Simulation summary

ZnSrO2 in Pnma, No. 62 was studied in Meep, on r²SCAN with the gap of HSE06, where its efficiency of a flat lens's zone at 365 nm equals 55.4 %.
Within Meep, on r²SCAN with the gap of HSE06, AcGaO3 in Pm-3m is found to have an efficiency of a flat lens's zone at 365 nm of 64 %.